Within r2SCAN+rVV10, AlMe2Cl adsorbed on zinc-blende ZnS(110), with one H2S for each top Zn, a third of them split into SH and H (non-dissociative adsorption, θ = 0.82 nm⁻²) is found to have a net charge of the adsorbed species by Bader partitioning of 0.02 e and a vacuum-level change caused by the adsorbate of 0.35 eV.
Within rev-vdW-DF2, CH2CNC on Ru(0001) with 9.8 preadsorbed O atoms per nm² (surface cell area 1.02 nm²) is found to have a net charge of the adsorbed species by Bader analysis of -0.61 e, a ΔWF on adsorption of -0.40 eV and an upper end of the adsorbate's harmonic vibrational spectrum of 3096 cm^-1.
Within rev-vdW-DF2, CHCHCHCHCH adsorbed on Rh(111) is found to have a net charge of the adsorbed species by Bader analysis of -0.42 e, a work function shift on adsorption at 1 adsorbate per 1.01 nm² of -0.87 eV and an upper end of the adsorbate's harmonic vibrational spectrum of 3055 cm^-1.
AlClF adsorbed on Al/Ni-terminated NiAl(110) was studied in rev-vdW-DF2, where its net charge of the adsorbed species by Bader analysis equals 0.16 e, its work function shift on adsorption at 1 adsorbate per 0.94 nm² equals 0.43 eV and its upper end of the adsorbate's harmonic vibrational spectrum equals 569 cm^-1.
F2 adsorbed on TiN(111), with a full layer of O in the places of the next N (coverage 1.08 per nm², intact) was studied in r2SCAN+rVV10 (remark: a lower site may have been missed; an idealized termination; at best metastable, as a reacted form is lower in r2SCAN+rVV10), where its net charge of the adsorbed species by Bader partitioning equals -0.06 e and its adsorbate-induced work-function shift, Δφ equals 0.18 eV.
Within r2SCAN+rVV10, H<sub>2</sub>O adsorbed on AlN(0001) with NH<sub>2</sub> on 3/4 of the top Al atoms and NH<sub>3</sub> on the remaining 1/4 (non-dissociative adsorption, θ = 1.00 nm⁻²) (remark: the slab has an unscreened polarization field) is found to have a net charge of the adsorbed species by Bader partitioning of -0.05 e and a vacuum-level change caused by the adsorbate of 0.15 eV.
RuO<sub>3</sub>(OH) adsorbed on Ru/Si-terminated CsCl-type RuSi(110) was studied in rev-vdW-DF2, where its net charge of the adsorbed species by Bader analysis equals -3.26 e, its work function shift on adsorption at 1 adsorbate per 0.97 nm² equals 0.20 eV and its upper end of the adsorbate's harmonic vibrational spectrum equals 3606 cm^-1.
Within r2SCAN+rVV10, BF<sub>3</sub> adsorption on isolated single-layer h-BN without a substrate (non-dissociative adsorption, θ = 0.74 nm⁻²) is found to have a net charge of the adsorbed species by Bader partitioning of -0.04 e and a vacuum-level change caused by the adsorbate of 0.07 eV.